According to r2SCAN, the (001) surface of FeTi2O5 (Cmcm) (20.0 Å film) has a largest atomic spin magnetic moment of 3.543 μ_B.
According to HSE06, the Ca-Au-Sn compound CaAu3Sn3 (P2_1/m) (remark: doubtful: it includes the strain energy of another functional's geometry) has a formation energy per atom of -0.3 eV/atom.
At the LDA level, the point defect V_Au^0 in Au-In compound Au3In (Pm-3m) (32 atoms per supercell) shows a DOS within ~0.4 eV of E_F of 0.347 states/eV per atom.
According to GFN1-xTB (tight binding), the point defect Br_Se (site 2 of 2) in NbSe2 (niobium(IV) selenide) (P6_3/mmc) (1 out of 32) (remark: doubtful: it relaxed to a cell whose proportions differ from the given one's by over 8%) has a DOS within ~0.4 eV of E_F of 0.997 states/eV per atom.
According to rev-vdW-DF2, the point defect V_Sr^0 (12-fold site) in strontium palladium antimonide Sr3Pd4Sb4 (Pmmm) (vs. pure elements, 33 atoms/cell) (remark: doubtful: it includes the strain energy of another functional's geometry) has a defect formation enthalpy ΔH_f of 3.6 eV.
At the HISS level, P substituting for C (next to 1 H) in ZnC4H2O4 (C2/c) (6.25% P) shows a calculated gap between the highest occupied and lowest unoccupied levels of 2.963 eV, a M_tot per cell of 1 μ_B and a largest atomic spin magnetic moment of 0.172 μ_B.
At the rev-vdW-DF2 level, HfP2O6Cl2 (P-3m1) shows a calculated electronic band gap of 4.6 eV.
At the PBEsol level, a (100) film of CrP (about 9 Å thick, with Mn for the outermost Cr) shows a work function φ of 4.6 eV.
According to PBEsol, the point defect Ca_Cd in cinnabar-type cadmium(II) telluride (1 out of 12) has a unit-cell parameter a of 4.503 Å, a unit-cell edge length c of 10.38 Å, an average distance from the impurity site to the 4 nearest atoms of 3.108 Å and an atomic volume change ΔΩ/Ω_0 of -0.425 %.
According to r2SCAN, the Ni-Au-Zn compound Ni6AuZn5 (P2/m) has a shortest interatomic contact of 2.445 Å.
At the HSEsol level, the point defect V_Tc^0 in Cs2TcBr4I2 (I4/mmm) (36 atoms per supercell) (remark: doubtful: the run may have ended in a false, metastable or unconverged electronic or spin state) shows a DOS within ~0.4 eV of E_F of 0.434 states/eV per atom.
According to PBEsol, a (10-11) slab of Sc2C (discandium carbide) (R-3m) (14.1 Å slab) has a surface energy of 1.6 J m⁻².